First-principles data

Within DFT (r2SCAN), AgMg3Ca6 (space group P2_1/m) is found to have a mean atoms-in-molecules (AIM) charge on Ca of 1.16 e, a mean atoms-in-molecules (AIM) charge on Mg of -1.59 e and a mean atoms-in-molecules (AIM) charge on Ag of -2.21 e.

Within r²SCAN+rVV10, BiCs3F (space group P2_1/c) is found to have a mean atoms-in-molecules (AIM) charge on Cs of 0.72 e, a mean atoms-in-molecules (AIM) charge on Bi of -1.26 e and a mean atoms-in-molecules (AIM) charge on F of -0.89 e.

Within DFT (r2SCAN), ZnPd8Sb2 (space group C2/m) is found to have a mean atoms-in-molecules (AIM) charge on Pd of -0.23 e, a mean atoms-in-molecules (AIM) charge on Zn of 0.50 e and a mean atoms-in-molecules (AIM) charge on Sb of 0.65 e.

Within r²SCAN+rVV10, Y6SbTe3S2 (space group C2/m) is found to have a mean atoms-in-molecules (AIM) charge on Y of 1.66 e, a mean atoms-in-molecules (AIM) charge on Sb of -1.94 e, a mean atoms-in-molecules (AIM) charge on Te of -1.46 e and a mean atoms-in-molecules (AIM) charge on S of -1.83 e.

Hf4Co2Bi5 (space group P2/m) was studied in r²SCAN+rVV10, where its mean atoms-in-molecules (AIM) charge on Hf equals 1.41 e, its mean atoms-in-molecules (AIM) charge on Co equals -1.32 e and its mean atoms-in-molecules (AIM) charge on Bi equals -0.60 e.

Rb3CrO8 (space group I-42m) was studied in DFT (r2SCAN), where its mean atoms-in-molecules (AIM) charge on Rb equals 0.89 e, its mean atoms-in-molecules (AIM) charge on Cr equals 2.05 e and its mean atoms-in-molecules (AIM) charge on O equals -0.59 e.

Within DFT (r2SCAN), Cu4PtPd (space group F-43m) is found to have a mean atoms-in-molecules (AIM) charge on Pd of -0.12 e, a mean atoms-in-molecules (AIM) charge on Pt of -0.50 e and a mean atoms-in-molecules (AIM) charge on Cu of 0.15 e.

Within DFT (r2SCAN), LaMgNi (space group Pmma) is found to have a mean atoms-in-molecules (AIM) charge on La of 1.08 e, a mean atoms-in-molecules (AIM) charge on Mg of 1.00 e and a mean atoms-in-molecules (AIM) charge on Ni of -2.08 e.